formula; symmetry; system; method; remark; result
amorphous SiO2 bearing 4.1 OH groups per square nanometer; -; "O atom (in a molecule with no bond to the surface; bonded to H and C; accepting an H bond from O, donating an H bond to O) of intact adsorbed EtOH, surface coverage 0.69 nm⁻²"; PBEsol ΔSCF on r2SCAN+rVV10 geometries; "not checked against measurements; one small patch, and a learned potential made the glass; the surface is metastable, as it has a lower form"; core-level O 1s binding-energy shift (relative to O bonded to H and C in gaseous EtOH) -0.25 eV
NiO(acac)* → NiO* + acac* on Ni(111); -; acac: acetylacetonate; rev-vdW-DF2; "the saddle has no imaginary mode on a rigid slab; DFT didn't follow the whole path"; "r(Ni···O) of the scissile bond in the transition structure 2.77 Å; total net Bader charge of the adsorbed species in the TS geometry -1.49 e; zero-point energy contribution to the forward activation barrier -0.03 eV"
a-In–Ga–Zn–O with cation ratio In:Ga:Zn = 2:1:3; -; In atom (bonded to 6 O at 2.12 to 2.30 Å), melt-quench model no. 1, without defects; HSE06 on r2SCAN geometries; "such values missed their lab check, which had only other elements; a learned potential made the glass"; quadrupole coupling constant C_Q of ¹¹⁵In 125 MHz
one Ru atom on free-standing monolayer 1H-MoS2 with two S vacancies, one in each face and as close as they can be, at 4% biaxial tension; -; -; RPBE on r2SCAN+rVV10 geometries; "not checked against measurements; assumes that the spin changes freely; leaving the opening costs more"; "penetration barrier through the sheet from the landing site 0.83 eV; ΔE‡ for passage through the sheet from the most stable site 1.00 eV"
Hf_Co in CoSi(100) (Co/Si-terminated, site depth 0.1 Å); -; -; rev-vdW-DF2; this method missed its lab check on pure metals; segregation energy E_seg with respect to the same type of site at a depth of 4.3 Å (negative if this site is favoured) -1.89 eV
a-In–Ga–Zn–O with cation ratio In:Ga:Zn = 1:3:2; -; "Ga atom (bonded to 4 O; 3.62 Å from the defect) at an O vacancy holding one H (charge -1; as H on metal; the missing O was bonded to 2 In, 1 Ga and 1 Zn; nearest metals Ga at 1.8 Å, In at 1.9 Å, Zn at 2.6 Å, In at 3.0 Å and Ga at 3.6 Å)"; LAK on r2SCAN geometries; "such values missed their lab check; a learned potential made the glass; it may ionize in a larger cell; metals trap two of the electrons, and in HSE06 such forms are almost never as stable as charge +1"; ⁷¹Ga C_Q -17.2 MHz
one Re atom on free-standing monolayer 1H-WS2 with two S vacancies, one in each face and as close as they can be; -; -; r2SCAN+rVV10; "this method missed its lab check; a second code binds it more weakly"; "Eb at the lowest-energy site, relative to the free atom (positive = bound) 4.33 eV; penetration transition-state energy vs. free atom -1.40 eV"
clean amorphous InGaZnO4; -; "surface Zn atom (bonded to 3 O, and to Xe of the adsorbate; 1.9 Å below the adsorbate-free surface's top heavy atom) beside reacted XeF2 (split into Xe (on Zn) and 2 × F (on Ga)), surface coverage 0.86 nm⁻²"; r2SCAN+rVV10; "one small patch, and a learned potential made the glass; other products may be lower"; "smallest bonded Zn–O distance 1.91 Å; longest Zn–O bond length 1.95 Å; zinc–xenon bond distance to the adsorbate 3.02 Å"
GaAs (F-43m) with a substitutional carbon concentration of 1.4×10²¹ cm⁻³ (6.25% of the arsenic sublattice); -; periodic dopants in the neutral charge state, lattice vectors of the r2SCAN-relaxed undoped host, spin-orbit effects omitted; r2SCAN; the same calculation in HSE06 missed its lab check; "calculated Eg(charged) − Eg(neutral) for the undoped host with as many holes in jellium 0.012 eV; increase in the absorption threshold energy on adding the same number of holes to the undoped host in jellium 0.650 eV; optical effective mass for the same hole doping modelled by a uniform neutralising background instead of dopants 0.439 mₑ; unscreened plasma frequency ħω_p (undoped host, same hole density, compensating jellium) 2.08 eV"
HN(CH3)2 on the Si-terminated (111) surface of C54-phase TiSi2; -; -; rev-vdW-DF2; this method missed its lab check on binding energies; "ΔG_ads (harmonic approximation, 200 °C, 10 Pa) 0.30 eV; ΔG_ads (harmonic approximation, 300 °C, 10 Pa) 0.55 eV; ΔG_ads (harmonic approximation, 400 °C, 10 Pa) 0.79 eV"
the reaction H2O* → OH* + H* on Si-terminated NbSi2(10-12); -; -; r2SCAN+rVV10//rev-vdW-DF2; not checked against measurements; reaction energy with each species adsorbed separately -1.37 eV
monoclinic hafnium oxide; P21/c; O self-interstitial complexed with an O self-interstitial, charge state +1, 3-fold coordinated O site, C1 symmetry; HSE06 at r2SCAN's lattice; -; "d_min(O–O) at the defect 1.353 Å; bond length O-O (the 2nd shortest at the defect) 1.453 Å"
hcp Ru; P63/mmc; Cr on Ru's site; r2SCAN; the same calculation in PBEsol missed its lab check; "relaxation volume -0.9 Å3; biaxial strain coefficient of the formation energy, (001) plane, tensile strain positive 36 meV/%; dE_f/dε (uniaxial stress ∥ [100], tensile ε > 0) 13 meV/%"
amorphous InGaO_x (In/Ga = 3/1); -; O atom (bonded to 2 In and 1 Ga at 1.87 to 2.12 Å) (the lower in coupling of 2 such), melt-quench model no. 1, without defects; LAK on r2SCAN geometries; "such values missed their lab check; a learned potential made the glass"; electric quadrupole coupling constant C_Q of the O-17 nucleus 3.51 MHz
O vacancy near the Al2O3/4H-SiC(0001) interface; -; 5.9 Å deep in a-Al2O3 on Si-face 4H-SiC (0001), interface 1, 3 Al neighbours; HSE06; one site in one model; "net spin moment, q = +1 1 μ_B; shortest Al–Al internuclear distance across the vacancy with defect charge q = +1 3.02 Å; largest Hirshfeld atomic magnetic moment, on Al, in charge state +1 0.37 μ_B"
surface reaction MoO2I2(ads) + AlH3(ads) → AlH3I(ads) + MoO2I(ads) on Mo(110); -; -; optB88-vdW//rev-vdW-DF2; "this method puts whole depositions too far uphill; a bond is so stretched that an adsorbate may be little more than its pieces"; reaction energy with each species adsorbed separately 0.37 eV